Simulation summary

ZnBeZr (P6₃/mmc) was studied in r²SCAN, where its E_form equals -0.3 eV per atom.